## α-cristobalite SiO2(101) with 4.9 single silanols per nm², band of the rock of CH3 bonded to Si (the lower in wavenumber of 2 such; 3 modes per cell) at the reacting site after the step O-H* + SiMe3(NC4H8) → O-SiMe2(NC4H8)* + CH4, 1.6 nm² cell
r2SCAN+rVV10 results
remark: not checked against measurements; the product may have lower forms; less sure, as it couples to atoms that were held
infrared band strength per cell for out-of-plane polarisation: 9.6 km/mol